{"formula": "Cs2KAgF6", "sg": "Fm-3m", "xc": "GGA-PBEsol", "remark": "doubtful: a missing or small moment may come from starting with too little spin, or none", "DOS within ~0.2 eV of E_F [states/eV per atom]": 1.031}
{"formula": "LiRu", "sg": "P-6m2", "xc": "vdW-DF", "DOS within ~0.2 eV of E_F [states/eV per atom]": 0.972, "mean carrier speed at the Fermi energy [10⁵ m/s]": 4.706, "isotropically averaged Drude plasma energy [eV]": 7.530, "bare in-plane plasma frequency ω_p,ab [eV]": 9.210, "free-carrier plasma energy in the c direction [eV]": 0.681, "product of resistivity and electron mean free path, averaged over directions [10⁻¹⁶ Ω m²]": 5.542}